Simulation summary

| Crystal | Space group | Case | Method | Result |
|---|---|---|---|---|
| monoclinic Rb₂Li₂ThO₄ | C2/m | biaxially strained by +1.5% in the (010) plane | GGA-PBEsol | computed Eg (direct) 3.551 eV |
| rhombohedral Sr₃Bi₂Se₆ | R-3m | - | r2SCAN+D3(BJ) | cell volume per atom 30 Å³/atom |